Computed values

hexagonal close-packed lutetium by PBEsol => θD from the mean sound velocity 200.2 K [lab value: Debye temperature = 183.2 K (calorimetric, at 0 K)]